Simulation summary

| Compound | Space group | Case | Functional | Result |
|---|---|---|---|---|
| GeSn5N8 | Pm | +4.5% shear strain between [001] and [010] | GGA-PBE | average distance from each atom to its closest neighbor 1.996 Å; shortest Ge–neighbor distance in the first coordination shell 1.862 Å; longest Ge–neighbour distance in the first coordination sphere 1.976 Å |
| low clinoenstatite MgSiO3 | - | uniaxial strain ∥ [100]: +3.6%, transverse dimensions constant | GGA-PBEsol | average distance from each atom to its closest neighbor 1.710 Å; shortest O–neighbor distance in the first coordination shell 1.604 Å; longest O–neighbour distance in the first coordination sphere 1.695 Å |
| CuSnO2 | - | sheet, -0.8% uniaxial strain in its plane, at right angles to a shortest lattice vector | GGA-PBEsol | average distance from each atom to its closest neighbor 1.997 Å; z_max − z_min of the atomic positions 1.533 Å; shortest Cu–neighbor distance in the first coordination shell 1.914 Å; longest Cu–neighbour distance in the first coordination sphere 1.932 Å; resulting in-plane strain in the transverse direction 0.386 % |
| GeTaVS6 | - | 2D form, uniaxially strained in-plane by +6%, normal to a shortest lattice vector | DFT-LDA | average distance from each atom to its closest neighbor 2.360 Å; z_max − z_min of the atomic positions 2.780 Å; shortest Ge–neighbor distance in the first coordination shell 2.388 Å; longest Ge–neighbour distance in the first coordination sphere 2.512 Å; resulting in-plane strain in the transverse direction -1.291 % |
| HfZrSi2O8 | I-4m2, no. 119 | -4.5% (001) biaxial strain, out-of-plane dimension fixed | GGA-PBEsol | average distance from each atom to its closest neighbor 1.667 Å; shortest Si–neighbor distance in the first coordination shell 1.598 Å; longest Si–neighbour distance in the first coordination sphere 1.599 Å |
| SnSi4C5 | P3m1, no. 156 | uniaxial strain ∥ [1-100]: -3%, transverse dimensions constant | GGA-PBE | average distance from each atom to its closest neighbor 1.903 Å; shortest C–neighbor distance in the first coordination shell 1.846 Å; longest C–neighbour distance in the first coordination sphere 2.050 Å |
| La2CoCuSb4 | P-4m2 | +1.5% biaxial strain in the (001) plane, other dimensions held | GGA-PBEsol | average distance from each atom to its closest neighbor 2.892 Å; shortest La–neighbor distance in the first coordination shell 3.254 Å; longest La–neighbour distance in the first coordination sphere 3.688 Å |
| InAlPAs | P-4m2, no. 115 | in the unit cell of InGaPAs | GGA-PBE | average distance from each atom to its closest neighbor 2.501 Å; average distance from the Al site to its 4 nearest neighbors 2.465 Å |
| LaLuO3 | P21/m, no. 11 | +2.4% (100) biaxial strain, out-of-plane dimension fixed | GGA-PBEsol | average distance from each atom to its closest neighbor 2.264 Å; shortest O–neighbor distance in the first coordination shell 2.208 Å; longest O–neighbour distance in the first coordination sphere 2.682 Å |
| Ti2Pt2GeSi | R3m | +1.6% biaxial strain in the (0001) plane, other dimensions held | GGA-PBE | average distance from each atom to its closest neighbor 2.569 Å; shortest Si–neighbor distance in the first coordination shell 2.546 Å; longest Si–neighbour distance in the first coordination sphere 2.594 Å |
| SnSi3C2Ge2 | Pmm2, no. 25 | +3% (001) biaxial strain, out-of-plane dimension fixed | r²SCAN | average distance from each atom to its closest neighbor 2.116 Å; shortest Ge–neighbor distance in the first coordination shell 2.417 Å; longest Ge–neighbour distance in the first coordination sphere 2.464 Å |
| Pb3SiO | Pm-3m | on the lattice of Ba3SiO | GGA-PBE | average distance from each atom to its closest neighbor 2.923 Å; average distance from the Pb site to its 2 nearest neighbors 2.699 Å |
| wurtzite BeO | P63mc, no. 186 | +3.6% (0001) biaxial strain, out-of-plane dimension fixed | GGA-PBE | average distance from each atom to its closest neighbor 1.675 Å; shortest O–neighbor distance in the first coordination shell 1.675 Å; longest O–neighbour distance in the first coordination sphere 1.707 Å |
| Hf2Zr3NbN6 | P3m1, no. 156 | shear strain of +2.4% between the [1-100] and [0001] directions | GGA-PBEsol | average distance from each atom to its closest neighbor 2.221 Å; shortest Hf–neighbor distance in the first coordination shell 2.204 Å; longest Hf–neighbour distance in the first coordination sphere 2.323 Å |
| In2Ga2As3P | P3m1, no. 156 | +3% (10-10) biaxial strain, out-of-plane dimension fixed | GGA-PBEsol | average distance from each atom to its closest neighbor 2.527 Å; shortest As–neighbor distance in the first coordination shell 2.526 Å; longest As–neighbour distance in the first coordination sphere 2.707 Å |
| WRuAgAl | F-43m | on the lattice of TaRuAgAl | GGA-PBE | average distance from each atom to its closest neighbor 2.750 Å; average distance from the W site to its 8 nearest neighbors 2.750 Å |
| CdZn5S3Se3 | Cm, no. 8 | -1.5% (001) biaxial strain, out-of-plane dimension fixed | GGA-PBEsol | average distance from each atom to its closest neighbor 2.345 Å; shortest Zn–neighbor distance in the first coordination shell 2.290 Å; longest Zn–neighbour distance in the first coordination sphere 2.435 Å |
| Zn8S7Se | Pm, no. 6 | uniaxial strain ∥ [010]: +3%, transverse dimensions constant | GGA-PBE | average distance from each atom to its closest neighbor 2.381 Å; shortest S–neighbor distance in the first coordination shell 2.356 Å; longest S–neighbour distance in the first coordination sphere 2.405 Å |
| PtSSe | - | 2D form | GGA-PBEsol | average distance from each atom to its closest neighbor 2.414 Å; z_max − z_min of the atomic positions 2.699 Å; lattice parameter along the a axis 3.612 Å; b 18.78 Å; average distance from the Pt site to its 6 nearest neighbors 2.437 Å |
| WMoAl10 | P312 | +2.25% shear strain between [11-20] and [1-100] | GGA-PBEsol | average distance from each atom to its closest neighbor 2.735 Å; shortest Al–neighbor distance in the first coordination shell 2.727 Å; longest Al–neighbour distance in the first coordination sphere 2.897 Å |
| MnNi2 | I4/mmm, no. 139 | in the unit cell of VNi2 | GGA-PBE | average distance from each atom to its closest neighbor 2.479 Å; average distance from the Mn site to its 10 nearest neighbors 2.499 Å |
| hexagonal BaTiO3 | - | uniaxial strain ∥ [1-100]: +2%, transverse dimensions constant | GGA-PBE | average distance from each atom to its closest neighbor 2.163 Å; shortest Ti–neighbor distance in the first coordination shell 1.978 Å; longest Ti–neighbour distance in the first coordination sphere 2.034 Å |
| WSSe | - | 2D form, uniaxially strained in-plane by +3%, normal to a shortest lattice vector, remaining dimensions unchanged | GGA-PBEsol | average distance from each atom to its closest neighbor 2.447 Å; z_max − z_min of the atomic positions 3.339 Å; shortest Se–neighbor distance in the first coordination shell 2.525 Å; longest Se–neighbour distance in the first coordination sphere 2.552 Å |
| MoTiS2Te2 | - | sheet | GGA-PBEsol | average distance from each atom to its closest neighbor 2.486 Å; z_max − z_min of the atomic positions 3.402 Å; lattice parameter along the a axis 3.311 Å; b 5.971 Å; average distance from the Ti site to its 3 nearest neighbors 2.372 Å |